Compound; Case; Theory; Remark; Most-stable-site segregation energy, bulk NiSi same-site reference, negative when bound [eV]
Ti_Ni substitutional defect at the (111) twin boundary of MnP-type NiSi; solute coverage of 0.88 nm⁻²; r²SCAN; not checked against measurements; -1.51